First-principles data

HSE06 on r²SCAN geometries predicts that an O atom (bonded to 2 In, 1 Ga and 1 Zn; 3.72 Å from the defect) at an O vacancy (charge +2; the missing O was bonded to 2 In and 2 Zn; nearest metals In at 2.3 Å, In at 2.5 Å, Zn at 2.5 Å, Zn at 2.7 Å and Zn at 2.8 Å) in amorphous indium gallium zinc oxide with an atomic ratio of In:Ga:Zn = 5:1:3 (remark: such values missed their lab check; a learned potential made the glass; includes a lasting rearrangement of the glass; the sign means little, as η is near 1) has a ¹⁷O quadrupolar coupling constant C_Q of -1.19 MHz. r2SCAN predicts that nitrogen in an interstitial position (N_i) in Ti5Si3 in P63/mcm (most stable position, N coordination: 6 Ti) has a N LVM energy (lowest of 3 modes, fixed host) of 55 meV, an intermediate ħω of the three localized N modes in a rigid host lattice of 57 meV and a highest of the three localised-mode energies of nitrogen (frozen host) of 57 meV. RPBE at r²SCAN's lattice gives a defect pair of an aluminum-for-scandium substitution and a zirconium-for-scandium substitution (Al_Sc–Zr_Sc) in bixbyite Sc2O3 (charge state -1, C1 symmetry) an Al–O separation averaged over 3 neighbours of the defect's aluminum atom (80-site supercell, single-k-point sampling) of 1.933 angstrom. RPBE//r²SCAN+rVV10 predicts that the reaction TiCl4 → TiCl3* + Cl* (dissociative adsorption) on Ru(0001)-(2×2)-O surface (0.25 ML, hcp sites) (surface supercell of 1.01 nm²) (remark: r2SCAN+rVV10 missed its lab check on barriers; the product has a lower form; the saddle may be that of another motion) has an activation energy of the reverse reaction of 0.04 eV.